{"compound": "Ru", "space_group": "No. 194", "system": "randomly distributed Ir_Ru substitutional defects, 6.2 defects per 100 lattice sites", "method": "PBEsol", "density [g/cm³]": 13.4, "volume change from the perfect crystal with as many sites (uncertain by 0.5 points or more) [%]": 0.3}
{"compound": "wurtzite ZnO", "space_group": "P63mc", "system": "N on O's site next to a vacancy of Zn, net spin 2 μB at charge -1 and 1 μB at charge -2", "method": "HISS", "remark": "one charge is never the lowest (negative U); this method missed its lab check", "transition level above valence band (-1/-2) [eV]": 1.96, "transition level below conduction band (-1/-2) [eV]": 1.50}